Formula; Symmetry; Case; Functional; Workfunction [eV]
(001)-oriented Al4Ni surface; I4/m; slab thickness = 3.9 Å; revPBE; 4.11